TiAlCu<sub>3</sub> [R3m, rhombohedral], R3m order with 50% unlike pairs / SevenNet-0 (machine-learned potential) (remark: doubtful: a label or description may not fit the structure that was computed) / energy relative to the R3m order with 57% unlike pairs 15.35 meV/atom